Computed values

According to optB88-vdW//r²SCAN+rVV10, the reaction Hf(NO3)4 → Hf(NO3)3* + NO3* on wurtzite-type CoO(0001) surface with a bridging OH coverage of 5.7 nm⁻² (model of the native oxide of Co) (slab cell with a surface area of 1.40 nm²) (remark: r2SCAN+rVV10 missed its lab check on barriers; a lower path may exist; this method nearly closes the oxide's gap) has a transition-state energy (relative to the separated reactants) of -1.91 eV.
At the r²SCAN+rVV10 level, the reaction O-H* + NiCp2 → O-Ni(C5H5)* + CpH (NiCp2 = bis(cyclopentadienyl)nickel) at a full inhibitor layer of (dimethylamino)trimethylsilane (bound by SiMe3(NMe2) + H* → SiC3H9* + C2H7N; 2.8 per nm²) on a-SiO2 with a surface OH coverage of 4.1 per nm² (slab cell with a surface area of 1.45 nm²) (remark: not checked against measurements; one patch of a glass that a learned potential made; the slab has a lower form) shows a transition-state energy (relative to the separated reactants) of 2.22 eV, an activation barrier (from the adsorbed state) of 2.77 eV, a shift of the transition-state energy by the inhibitor (inhibited less uninhibited surface, each at its best site) of 2.01 eV, a reaction energy (from the separated reactants to the adsorbed products) of 1.34 eV and a reaction energy (from the separated reactants to the separated products) of 1.16 eV.
At the r²SCAN+rVV10 level, the reaction HfCl4 → HfCl3* + Cl* at a full inhibitor layer of HCOOH (bound by HCOOH + OH* → CHO2* + H2O; 6.7 per nm²) on a-HfO2 with a surface OH coverage of 6.7 per nm² (slab cell with a surface area of 1.19 nm²) (remark: not checked against measurements; from a constrained structure, not a true saddle; one patch of a glass that a learned potential made; other bonds change too) shows a transition-state energy (relative to the separated reactants) of 0.51 eV, an activation barrier (from the adsorbed state) of 1.79 eV and a shift of the transition-state energy by the inhibitor (inhibited less uninhibited surface, each at its best site) of 2.78 eV.
At the r²SCAN+rVV10 level, the reaction Si2Cl6 → Si(SiCl3)Cl2* + Cl* at a full inhibitor layer of butanethiol (bound by BuSH → C4H9S* + ½ H2; 6.1 per nm²), less one molecule per cell, on W(110) (clean surface) (slab cell with a surface area of 1.48 nm²) (remark: not checked against measurements; from a constrained structure, not a true saddle; the reference layer relaxed to a lower form; the top may be a constrained point on the way into the layer) shows a transition-state energy (relative to the separated reactants) of 0.42 eV, an activation barrier (from the adsorbed state) of 0.98 eV and a shift of the transition-state energy by the inhibitor (inhibited less uninhibited surface, each at its best site) of 1.17 eV.
According to r²SCAN+rVV10, the reaction HfCl4 → HfCl4* (between the inhibitors) at a full inhibitor layer of 3-hexyne (bound by hexyne → C6H9* + ½ H2; 3.2 per nm²), less one molecule per cell, on bare cubic TaN(100), distorted (1.54 nm² cell) (remark: not checked against measurements; its electronic state is in doubt; the ideal slab's distortion is peculiar to this cell; the top may be a constrained point on the way into the layer) has a transition-state energy (relative to the separated reactants) of -0.61 eV and an activation barrier (from the adsorbed state) of 0.62 eV.
At the rev-vdW-DF2//r²SCAN+rVV10 level, the reaction Al(iBu)3 → Al(iBu)2* + iBu* (Al(iBu)3 = triisobutylaluminium) at a full inhibitor layer of butanethiol (bound by BuSH → C4H9S* + ½ H2; 5.7 per nm²) on Ru(0001) (clean surface) (slab cell with a surface area of 1.57 nm²) (remark: not checked against measurements; a surface atom is drawn up, over an unknown barrier; the top may be a constrained point on the way into the layer) shows a transition-state energy (relative to the separated reactants) of 6.93 eV.
At the r²SCAN+rVV10 level, the reaction Co(CO)3(NO) → Co(CO)3* + NO* at a full inhibitor layer of aniline (bound by aniline → C6H6N* + ½ H2; 5.4 per nm²), less one molecule per cell, on Cu(111) (clean surface) (slab cell with a surface area of 1.48 nm²) (remark: not checked against measurements; from a constrained structure, not a true saddle; the top may be a constrained point on the way into the layer) shows a transition-state energy (relative to the separated reactants) of 0.72 eV and a shift of the transition-state energy by the inhibitor (inhibited less uninhibited surface, each at its best site) of 1.48 eV.
At the optB88-vdW//r²SCAN+rVV10 level, the reaction O-H* + Ru(EtCp)2 → O-Ru(EtCp)* + EtCpH (Ru(EtCp)2 = bis(ethylcyclopentadienyl)ruthenium) at a full inhibitor layer of (dimethylamino)trimethylsilane (bound by SiMe3(NMe2) + H* → SiC3H9* + C2H7N; 2.8 per nm²), less one molecule per cell, on hydroxylated w-ZnO(0001) with 5.6 bridging OH nm⁻² (slab cell with a surface area of 1.44 nm²) (remark: not checked against measurements; an unconfirmed saddle; the polar slab has an unscreened field) shows a transition-state energy (relative to the separated reactants) of 1.18 eV, an activation barrier (from the adsorbed state) of 2.39 eV and a shift of the transition-state energy by the inhibitor (inhibited less uninhibited surface, each at its best site) of 0.58 eV.
At the ωB97M-V//r²SCAN+rVV10 level, the reaction N-H* + Mo(PhEt)2 → N-Mo(PhEt)(PhEt·H)* (Mo(PhEt)2 = bis(ethylbenzene)molybdenum) on amorphous Si3N4 with F and NH surface densities of 4.3 and 4.3 nm⁻², respectively (slab cell with a surface area of 1.16 nm²) (remark: r2SCAN+rVV10 missed its lab check on barriers; a lower path may exist; a structure isn't fully relaxed; its edge-sharing tetrahedra may be unusually reactive; one patch of a glass that a learned potential made; the slab has a lower form) shows a transition-state energy (relative to the separated reactants) of 1.26 eV.
At the optB88-vdW//r²SCAN+rVV10 level, the reaction Ru(EtCp)2 → C14H17Ru* + H* (by C-H scission, on the surface's metal atoms; Ru(EtCp)2 = bis(ethylcyclopentadienyl)ruthenium) at a full inhibitor layer of aniline (bound by aniline + OH* → C6H6N* + H2O; 3.8 per nm²), less one molecule per cell, on disordered RuO2 adlayer on Ru(0001) with surface OH coverage of 3.8 per nm² (model of native RuOx on Ru) (slab cell with a surface area of 1.57 nm²) (remark: not checked against measurements; its electronic state is in doubt; one patch of a glass that a learned potential made; other bonds change too; the inhibitors move aside, over an unknown barrier) shows a transition-state energy (relative to the separated reactants) of -0.35 eV, an activation barrier (from the adsorbed state) of 1.20 eV, a shift of the transition-state energy by the inhibitor (inhibited less uninhibited surface, each at its best site) of 0.17 eV and a reaction energy (from the separated reactants to the adsorbed products) of -0.92 eV.
At the optB88-vdW//r²SCAN+rVV10 level, the reaction [C4H10O3P]* + Ru(tmm)(CO)3 → [C4H10O3P]Ru(tmm)(CO)2* + CO (Ru(tmm)(CO)3 = tricarbonyl(trimethylenemethane)ruthenium) at a full inhibitor layer of butylphosphonic acid (bound by BuPO3H2 + OH* → PC4H10O3* + H2O; 3.4 per nm²), less one molecule per cell, on Mo native oxide, modeled as a-MoO3 with 4.1 OH/nm² (slab cell with a surface area of 1.46 nm²) (remark: not checked against measurements; a structure isn't fully relaxed; from a constrained structure, not a true saddle; its electronic state is in doubt; may be too low, as electrons probably enter the slab's coarsely sampled conduction band; one patch of a glass that a learned potential made; the reference layer relaxed to a lower form) shows a transition-state energy (relative to the separated reactants) of 1.01 eV and an activation barrier (from the adsorbed state) of 1.89 eV.
At the r²SCAN+rVV10 level, the reaction Hf(MeCp)2Me2 → Hf(MeCp)2Me* + Me* (Hf(MeCp)2Me2 = dimethylbis(methylcyclopentadienyl)hafnium) on clean TiSi2(001) with the C54 structure (slab cell with a surface area of 1.57 nm²) (remark: this method missed its lab check on barriers; the saddle may be that of another motion; the slab has a lower form) shows a transition-state energy (relative to the separated reactants) of -1.18 eV.
According to optB88-vdW//r²SCAN+rVV10, the reaction Mo(CO)6 → Mo(CO)5* + CO* at a full inhibitor layer of butanethiol (bound by BuSH → C4H9S* + ½ H2; 5.9 per nm²), less one molecule per cell, on bare Mo(110) (1.54 nm² cell) (remark: not checked against measurements; the inhibitors move aside, over an unknown barrier; the top may be a constrained point on the way into the layer; the top of the way in, as none of the reaction's own was located) has a transition-state energy (relative to the separated reactants) of 0.99 eV and a shift of the transition-state energy by the inhibitor (inhibited less uninhibited surface, each at its best site) of 5.31 eV.
According to r²SCAN+rVV10, the reaction [C2H5S2]* + MoCl5 → Cl* + [C2H5S2]MoCl4* at a full inhibitor layer of 1,2-ethanedithiol (bound by ethanedithiol → C2H5S2* + ½ H2; 3.4 per nm²) on pristine (100) surface of TiN (slab cell with a surface area of 1.78 nm²) (remark: not checked against measurements; the reference layer relaxed to a lower form) has a transition-state energy (relative to the separated reactants) of -1.26 eV and a reaction energy (from the separated reactants to the adsorbed products) of -2.04 eV.
According to rev-vdW-DF2//r²SCAN+rVV10, the reaction MoOCl4 → MoOCl3* + Cl* (opening one of the surface's Si-Ge bonds) on H-covered Si0.5Ge0.5(100)-(2×1) in which both atoms of every dimer carry one H each (slab cell with a surface area of 1.22 nm²) (remark: r2SCAN+rVV10 missed its lab check on barriers; a lower path may exist; a spin crossing wasn't calculated; a structure isn't fully relaxed; its electronic state is in doubt; one random arrangement of the alloy; other bonds change too) has a transition-state energy (relative to the separated reactants) of 0.05 eV.
At the optB88-vdW//r²SCAN+rVV10 level, the reaction Ru(EtCp)2 → C14H17Ru* + H* (by C-H scission; Ru(EtCp)2 = bis(ethylcyclopentadienyl)ruthenium) at a full inhibitor layer of butanethiol (bound by BuSH → C4H9S* + ½ H2; 6.5 per nm²), less one molecule per cell, on pristine (110) surface of NiAl (slab cell with a surface area of 0.92 nm²) (remark: not checked against measurements; a higher saddle may lie on the way; a lower path may exist; the reference layer relaxed to a lower form) shows a transition-state energy (relative to the separated reactants) of 3.03 eV, an activation barrier (from the adsorbed state) of 4.06 eV and a shift of the transition-state energy by the inhibitor (inhibited less uninhibited surface, each at its best site) of 3.07 eV.
According to HSE06-D3(BJ)//r²SCAN+rVV10, the reaction Ru(tmm)(CO)3 → Ru(tmm)(CO)2* + CO (Ru(tmm)(CO)3 = tricarbonyl(trimethylenemethane)ruthenium) at a full inhibitor layer of butylphosphonic acid (bound by BuPO3H2 + OH* → PC4H10O3* + H2O; 4.7 per nm²) on amorphous Ta2O5 with 4.7 OH per nm² (1.27 nm² cell) (remark: not checked against measurements; a structure isn't fully relaxed; from a constrained structure, not a true saddle; one patch of a glass that a learned potential made; other bonds change too; the inhibitors move aside, over an unknown barrier; the slab has a lower form) has a transition-state energy (relative to the separated reactants) of 9.89 eV, an activation barrier (from the adsorbed state) of 10.40 eV and a shift of the transition-state energy by the inhibitor (inhibited less uninhibited surface, each at its best site) of 9.24 eV.
At the r²SCAN+rVV10 level, the reaction [C4H9O3P]H* + MoO2Cl2 → [C4H9O3P]MoO2Cl* + HCl at a full inhibitor layer of butylphosphonic acid (bound by BuPO3H2 → PC4H10O3* + ½ H2; 4.8 per nm²) on bare Pt(111) (1.67 nm² cell) (remark: not checked against measurements) shows a transition-state energy (relative to the separated reactants) of 0.16 eV and an activation barrier (from the adsorbed state) of 0.94 eV.
According to RPBE//r²SCAN+rVV10, the reaction Ru(tmm)(CO)3 → C7H5O3Ru* + H* (by C-H scission; Ru(tmm)(CO)3 = tricarbonyl(trimethylenemethane)ruthenium) on Ta(110) (clean surface) (slab cell with a surface area of 1.23 nm²) (remark: r2SCAN+rVV10 missed its lab check on barriers) has a transition-state energy (relative to the separated reactants) of -3.89 eV.
According to r²SCAN+rVV10, the reaction Ru(tmm)(CO)3 → C7H5O3Ru* + H* (by C-H scission; Ru(tmm)(CO)3 = tricarbonyl(trimethylenemethane)ruthenium) at a full inhibitor layer of butylphosphonic acid (bound by BuPO3H2 → PC4H10O3* + ½ H2; 5.4 per nm²), less one molecule per cell, on Co(0001) (clean surface) (slab cell with a surface area of 1.47 nm²) (remark: not checked against measurements; an unconfirmed saddle; the inhibitors move aside, over an unknown barrier; the top may be a constrained point on the way into the layer) has a transition-state energy (relative to the separated reactants) of 1.79 eV, an activation barrier (from the adsorbed state) of 2.34 eV and a shift of the transition-state energy by the inhibitor (inhibited less uninhibited surface, each at its best site) of 4.18 eV.
According to r²SCAN+rVV10, the reaction HfCl4 → HfCl4* (between the inhibitors) at a full inhibitor layer of (dimethylamino)trimethylsilane (bound by SiMe3(NMe2) → SiC5H14N* + ½ H2; 2.0 per nm²) on Rh(111) (clean surface) (slab cell with a surface area of 0.99 nm²) (remark: not checked against measurements; r2SCAN+rVV10's magnetism here may be an artefact; the inhibitors move aside, over an unknown barrier; the top may be a constrained point on the way into the layer) has a transition-state energy (relative to the separated reactants) of -0.19 eV and an activation barrier (from the adsorbed state) of 0.53 eV.